HSE06 predicts that calcium silver gallium fluoride (CaAgGaF6) (P-31c, #163) has an electronic permittivity of 2.16, a refractive index of 1.47, a birefringence of 0.034, a reflectance below the gap of 0.036 and an electronic polarisability of 8.68 Å³ per formula unit.
r2SCAN and r2SCAN+rVV10 predicts that ammonium trifluoroberyllate (P2_1/c, #14) (remark: has imaginary modes) has an electronic permittivity of 1.88, an ionic permittivity of 3.28, a refractive index of 1.37, a birefringence of 0.012, a reflectance below the gap of 0.024 and an electronic polarisability of 4.27 Å³ per formula unit. Experimentally, NH4BeF3 (phase not stated) has a refractive index of 1.34 (at 589 nm).
r2SCAN+U and HSE06 gives cobalt manganese sulfide (Co3MnS4) (P-43m, #215) an electronic permittivity of 5.69, an ionic permittivity of 2.02, a refractive index of 2.39, a birefringence of 0.000, a reflectance below the gap of 0.168 and an electronic polarisability of 24.6 Å³ per formula unit.
HSE06 gives F1 O10 Si3 Y3 (P2_1/c, #14) an electronic permittivity of 2.97, a refractive index of 1.72, a birefringence of 0.032, a reflectance below the gap of 0.071 and an electronic polarisability of 19.9 Å³ per formula unit.